| Crystal | Space group | Functional | Result |
|---|---|---|---|
| MgGeTeO6 | P312 | the Bethe-Salpeter equation (on r²SCAN's bands) | lowest singlet exciton binding energy from the Bethe–Salpeter equation 0.536 eV; splitting between the lowest singlet and the lowest bright exciton 0.000 meV; exciton singlet–triplet splitting 343.6 meV |
| Cs2NbO2N | Pnma | the Bethe-Salpeter equation (on r²SCAN's bands) | lowest singlet exciton binding energy from the Bethe–Salpeter equation 0.963 eV; splitting between the lowest singlet and the lowest bright exciton 1 meV; energy spacing from the lowest singlet exciton (S1) to the first nondark one 1 meV; total oscillator strength density of the lowest-lying bright exciton 2.34 per nm³; first bright exciton's oscillator strength in its most strongly absorbed polarisation 7.0 per nm³; exciton singlet–triplet splitting 139.2 meV |
| ScBr3 | R-3 | the Bethe-Salpeter equation (on r²SCAN's bands) | lowest singlet exciton binding energy from the Bethe–Salpeter equation 1.164 eV; exciton singlet–triplet splitting 34.0 meV |
| CsHgSO4 | C2/m | the Bethe-Salpeter equation (on r²SCAN's bands) | lowest singlet exciton binding energy from the Bethe–Salpeter equation 1.139 eV; splitting between the lowest singlet and the lowest bright exciton 0.000 meV; energy spacing from the lowest singlet exciton (S1) to the first nondark one 0.000 meV; total oscillator strength density of the lowest-lying bright exciton 0.65 per nm³; first bright exciton's oscillator strength in its most strongly absorbed polarisation 1.9 per nm³; exciton singlet–triplet splitting 863.1 meV |
| P4S | Amm2 | the Bethe-Salpeter equation (on r²SCAN's bands) | lowest singlet exciton binding energy from the Bethe–Salpeter equation 0.383 eV; splitting between the lowest singlet and the lowest bright exciton 0.000 meV; energy spacing from the lowest singlet exciton (S1) to the first nondark one 0.000 meV |
| NH4GaF3 | Fm-3m | the Bethe-Salpeter equation (on r²SCAN's bands) | lowest singlet exciton binding energy from the Bethe–Salpeter equation 1.242 eV; splitting between the lowest singlet and the lowest bright exciton 0.000 meV; total oscillator strength density of the lowest-lying bright exciton 9.87 per nm³; first bright exciton's oscillator strength in its most strongly absorbed polarisation 9.9 per nm³; ΔEST 1568.7 meV |
| NaSn(SO4)F | P-1 | the Bethe-Salpeter equation (on r²SCAN's bands) | lowest singlet exciton binding energy from the Bethe–Salpeter equation 1.085 eV; splitting between the lowest singlet and the lowest bright exciton 0.000 meV; energy spacing from the lowest singlet exciton (S1) to the first nondark one 0.000 meV; total oscillator strength density of the lowest-lying bright exciton 3.80 per nm³; first bright exciton's oscillator strength in its most strongly absorbed polarisation 11.4 per nm³; exciton singlet–triplet splitting 693.3 meV |
| C3H3O3N3 | R32 | the Bethe-Salpeter equation (on r²SCAN's bands) | lowest singlet exciton binding energy from the Bethe–Salpeter equation 3.017 eV; splitting between the lowest singlet and the lowest bright exciton 1448 meV; exciton singlet–triplet splitting 351.9 meV |